DFT results

| formula | case | theory | remark | result |
|---|---|---|---|---|
| step Al(CH3)2ClI* + ZrI3* → Zr(CH3)I3* + Al(CH3)ClI* on ZrAl3(110) (D0_23 structure, Al-terminated) | - | rev-vdW-DF2 | the barrier may be too low, as DFT didn't follow the whole path | transition-state Al–C bond length for the bond being broken 3.27 angstrom; TS C···Zr distance (bond formation) 2.62 angstrom; TS imaginary mode frequency with a frozen slab (absolute value) 30 cm⁻¹; Bader charge on the adsorbate in the transition state (net) -1.22 e; zero-point energy correction to the forward activation energy -0.01 eV |
| reaction Al(CH3)2Cl* → Al(CH3)Cl* + CH3* on Al-terminated RuAl(100) whose surface already holds 1.9 PF3 per nm² | supercell area of 1.07 nm² | rev-vdW-DF2 | the surface itself rearranges | transition-state Al–C bond length for the bond being broken 3.71 angstrom; TS imaginary mode frequency with a frozen slab (absolute value) 145 cm⁻¹; Bader charge on the adsorbate in the transition state (net) -0.37 e; zero-point energy correction to the forward activation energy -0.05 eV |
| the reaction Al(CH3)Cl* → AlCl* + CH3* on Al/Cu-terminated η2-CuAl(001) (axes b < c < a) | - | rev-vdW-DF2 | - | transition-state Al–C bond length for the bond being broken 3.05 angstrom; TS imaginary mode frequency with a frozen slab (absolute value) 19 cm⁻¹; Bader charge on the adsorbate in the transition state (net) -0.88 e; zero-point energy correction to the forward activation energy -0.02 eV |
| the reaction Al(CH3CH(CH2)CH3)Cl2* → AlCl2* + CH3CH(CH2)CH3* on Al-terminated Ni2Al3(10-11) | - | rev-vdW-DF2 | - | transition-state Al–C bond length for the bond being broken 2.50 angstrom; TS imaginary mode frequency with a frozen slab (absolute value) 48 cm⁻¹; Bader charge on the adsorbate in the transition state (net) -1.23 e; zero-point energy correction to the forward activation energy -0.05 eV |
| Al(CH3)Cl2* dissociation to AlCl2* + CH3* on NiAl(100)-Al | - | rev-vdW-DF2 | - | transition-state Al–C bond length for the bond being broken 2.49 angstrom; TS imaginary mode frequency with a frozen slab (absolute value) 50 cm⁻¹; Bader charge on the adsorbate in the transition state (net) -1.44 e; zero-point energy correction to the forward activation energy -0.03 eV |
| surface step Al(CH3)3(ads) → Al(CH3)2(ads) + CH3(ads) on Al/Sc-terminated Al3Sc(111) with a preadsorbed acac coverage of 2.5 nm⁻² | 2.03 nm² cell, acac: acetylacetonate | rev-vdW-DF2 | the layer rearranges into a higher form than its reference, and a lower one may exist | transition-state Al–C bond length for the bond being broken 2.53 angstrom; TS imaginary mode frequency with a frozen slab (absolute value) 142 cm⁻¹; Bader charge on the adsorbate in the transition state (net) -1.01 e; zero-point energy correction to the forward activation energy -0.02 eV |
| reaction Al(CH3)3* → Al(CH3)2* + CH3* on Al-terminated γ-TiAl(110) precovered with 19.0 Ti per nm² | supercell area of 1.37 nm² | rev-vdW-DF2 | the barrier may be too high, as the path starts above the reactants' lowest state; the surface itself rearranges; the layer rearranges into a lower form than its reference | transition-state Al–C bond length for the bond being broken 2.59 angstrom; TS imaginary mode frequency with a frozen slab (absolute value) 34 cm⁻¹; zero-point energy correction to the forward activation energy -0.07 eV |